Computed values

δ′-Ti2N [I41/amd], Si substituting for Ti, 1 in 20 / PET-OMAD-S (machine-learned potential) / substitutional energy 2.7 eV